[DFT-r2SCAN] yttrium copper silicide YCuSi in P-6m2, (11-20) surface plane, 12.2 Å film: density of electronic states g(E) within roughly 0.2 eV on either side of the Fermi level = 0.534 states/eV per atom
[N12] C2HfSb2Sc3(11-20) surface in P3m1, 8.4 Å film: density of electronic states g(E) within roughly 0.2 eV on either side of the Fermi level = 0.483 states/eV per atom